Q: What does LAK on r2SCAN geometries give for an O atom (bonded to 4 In; 2.63 Å from the defect) at an O vacancy holding two H (charge 0; as two H on metals; the missing O was bonded to 3 In and 1 Zn; nearest metals Zn at 1.9 Å, In at 2.1 Å, In at 2.2 Å, In at 2.8 Å and In at 3.0 Å) in indium zinc oxide (amorphous, 1 In per 1 Zn) (remark: such values missed their lab check; a learned potential made the glass)?
A: The ¹⁷O quadrupolar coupling constant C_Q is 2.50 MHz.